DFT results

Q: What does DFT-PBEsol give for orthorhombic AuCuZn2 (space group #59)?
A: The average DOS within approximately ±0.4 eV of the Fermi level is 0.284 states/eV per atom.

Q: What does HISS give for monoclinic La4AsPBr4 (space group #12)?
A: The average DOS within approximately ±0.4 eV of the Fermi level is 0.263 states/eV per atom.

Task: estimate the DFT-r2SCAN result for NbZn3Pt4 (space group I4/mmm).
Answer: average DOS within approximately ±0.4 eV of the Fermi level 0.560 states/eV per atom, max. Γ phonon freq. (computed cell) 226.3 cm⁻¹ and excess enthalpy over a mechanical mixture of P4/mmm NbPt and P4/mmm ZnPt 152.0 meV/atom

Q: What does rVV10 give for monoclinic TiSn3Te7S (space group #6)?
A: The average DOS within approximately ±0.4 eV of the Fermi level is 0.458 states/eV per atom, the Voigt–Reuss–Hill shear modulus is 12.90 GPa, the isotropic Young's modulus in the Voigt–Reuss–Hill (VRH) scheme is 33.43 GPa, the max. Γ phonon freq. (computed cell) is 268.2 cm⁻¹ and the polycrystalline Poisson's ratio ν (Hill average) is 0.295.

Q: What does DFT-PBEsol give for rhombohedral NbRhCo3Ni (space group #160)?
A: The average DOS within approximately ±0.4 eV of the Fermi level is 1.321 states/eV per atom, the spin polarization near EF is -47.03 %, the Voigt–Reuss–Hill shear modulus is 107.0 GPa, the isotropic Young's modulus in the Voigt–Reuss–Hill (VRH) scheme is 279.3 GPa, the max. Γ phonon freq. (computed cell) is 399.5 cm⁻¹ and the max. atomic spin moment ms is 1.355 μB.

Task: estimate the optB88-vdW result for V3Re (space group Cmmm).
Answer: average DOS within approximately ±0.4 eV of the Fermi level 0.876 states/eV per atom

Q: What does DFT-PBEsol give for monoclinic Y4ZrScZn6 (space group #12)?
A: The average DOS within approximately ±0.4 eV of the Fermi level is 0.914 states/eV per atom.

Q: What does rMS-RPBEl give for orthorhombic Ti3TeSe (space group #63)?
A: The average DOS within approximately ±0.4 eV of the Fermi level is 0.685 states/eV per atom.